At the HSE06+D3(BJ) level, a substitutional Si impurity at the S site in SO$_{3}$ [P2$_{1}$/c] (1-in-8 replacement) shows a calculated largest gap near E$_{F}$ of 4.221 eV, a calculated occupied-unoccupied gap of 3.080 eV, a total magnetization of the cell of 2 Bohr magnetons and a largest local spin magnetic moment μ$_{spin}$ of 0.759 Bohr magnetons.

At the r2SCAN meta-GGA level, the (1 1 0) W$_{2}$MoGe$_{2}$Si$_{4}$ surface [I4mm] (9.1 Å thick) shows a calculated band-gap energy of 0.00 eV.

At the SOGGA level, Sc$_{3}$AuGa$_{2}$ [P4/mmm] shows a cell volume per atom of 18.3 Å^3/atom.

At the vdW-DF2 level, the (10$\bar{1}$0) AuZn$_{5}$ surface [P$\bar{6}$2m] (8.2 Å thick) (remark: doubtful) shows an electronic density of states near the Fermi level (within about 0.2 eV) of 0.385 states/eV per atom.

According to r2SCAN+rVV10, a sheet of PdGeS3 [Cmc21] (1 layer) has a cleavage energy of 0.26 J/m2.

According to HSE06 hybrid DFT, Fe$_{3}$CoN$_{4}$ [P$\bar{4}$3m] has a calculated band-gap energy of 0.00 eV.

At the r2SCAN meta-GGA level, a neutral Cu vacancy defect in PtPd$_{4}$Cu$_{4}$ [I4/mmm] (supercell size: 27 atoms) shows a mean outward relaxation of the nearest neighbours around the defect of -0.013 Å and a largest displacement magnitude among host-lattice atoms of 0.030 Å.

According to TASK, the (010) surface of Ga3P2As [Cc] (17.5 Å film) has a calculated band-gap energy of 1.81 eV.

At the PET-MAD-S 1.6 (machine-learned potential) level, a neutral La-on-Zn antisite (site 2 of 3) in MgLa2Pt3Zn4 [P-4m2] (30-atom cell, from the pure elements) shows an energy of formation of 0.80 eV.

At the r2SCAN meta-GGA level, YbPdPb [P$\bar{6}$2m] shows a cell parameter a of 7.850 Å and a unit-cell parameter c of 3.831 Å.

At the r2SCAN+rVV10 level, a substitutional Ge impurity at the Sn site in Mo$_{3}$SnS$_{6}$Se$_{2}$ [P3m1] (1-in-4 replacement) (remark: doubtful: the average over energy may be far from the value at the Fermi level itself, and can even change the other way) shows an electronic density of states near the Fermi level (within about 0.4 eV) of 0.074 states/eV per atom.

According to vdW-DF-cx+U, a substitutional Fe impurity at the Mo site in alpha-MoO$_{3}$ [Pnma] (doped with 25% iron) has a total magnetization of the cell of 2 Bohr magnetons and a largest local spin magnetic moment μ$_{spin}$ of 2.076 Bohr magnetons.

At the HSE06 hybrid DFT level, FeCo$_{4}$ [P$\bar{3}$m1] shows a calculated band-gap energy of 0.00 eV.

According to r2SCAN meta-GGA, WNiRu$_{3}$ [Cm] has an electronic density of states near the Fermi level (within about 0.4 eV) of 0.836 states/eV per atom and an E$_{mix}$ (ref. WNi$_{4}$ and WRu$_{4}$, both I4/m) of 16.59 meV/atom.

At the DFT (PBEsol) level, a (001) thin film of Cu$_{2}$Al (~8 Å slab cut parallel to {0001} of the hexagonal parent structure, with Sn occupying the outermost Al sites) shows an electronic density of states near the Fermi level (within about 0.2 eV) of 0.361 states/eV per atom.

At the EV93 level, Cu$_{5}$Al$_{2}$Ga [Fmmm] shows an electronic density of states near the Fermi level (within about 0.4 eV) of 0.209 states/eV per atom.

According to optB88-vdW, the (0 1 0) double perovskite La$_{2}$CoPtO$_{6}$ surface (11.6 Å thick) has a magnetic moment per atom of 0.30 μ_B/atom.

According to HISS, the (0 1 0) ordered PbS$_{0.4}$Se$_{0.2}$Te$_{0.4}$ surface [C2/m] (6.5 Å thick) has a VBM depth below vacuum of 4.83 eV.

According to r2SCAN meta-GGA, TaV$_{2}$Mn$_{3}$ [P4/mmm] has a cell parameter a of 2.924 Å and a unit-cell parameter c of 8.774 Å.

According to DFT (PBEsol), a (010) thin film of CaMgO$_{2}$ (roughly 9 Å in thickness, outermost Mg sites occupied by Cu) has a magnetic moment per atom of 0.12 μ_B/atom.

At the optB88-vdW level, the (11$\bar{2}$0) MgInVCl$_{6}$ surface [P312] (6.3 Å thick) shows a VBM depth below vacuum of 5.84 eV.

According to vdW-DF-cx, the (10$\bar{1}$0) Zn$_{3}$S$_{2}$Te surface [P6$_{3}$mc] (10.3 Å thick) has a calculated band-gap energy of 0.37 eV.

According to DFT (PBEsol), the (0 0 1) Ta$_{2}$PtPd$_{4}$ surface [C2/m] (12.6 Å thick) has an electronic density of states near the Fermi level (within about 0.2 eV) of 0.553 states/eV per atom.

At the DFT (PBEsol) level, double perovskite Ca$_{2}$AlNbO$_{6}$ shows a compression modulus of 183 GPa.